r²SCAN gives the (210) α-MnSe surface (Fm3̄m, no. 225) (outermost layer MnSe, subsurface MnSe) a calculated gap at face of 1.51 eV.
PBE0 gives the N–Ti complex (N_O–Ti_Zr) in monoclinic ZrO₂ (P2₁/c, no. 14) (remark: N_O–Ti_Zr(+7) may not be converged; the host may rearrange around Ti_Zr(+2)) a binding energy (positive if they attract) (N_O(+5) + Ti_Zr(+2) → N_O–Ti_Zr(+7)) of 0.96 eV.